compound, case, functional, calculated band gap [eV]
CrP2, "slab model of the (100) surface, thickness ≈ 7 Å, Mo substituted for the outermost Cr", MS0, 0.00
FePt2Ni8, "slab model of the (100) surface, thickness t ≈ 12 Å (ordered-cell indices), Pd substitution at the outermost Pt sites", HSE06, 0.00